## AlHTe (Pbca)
HSE06+D3 results
net moment: 0.00 μB per atom

## BaLaNb2O3N3 (R3)
DFT-HSE06 results
net moment: 0.00 μB per atom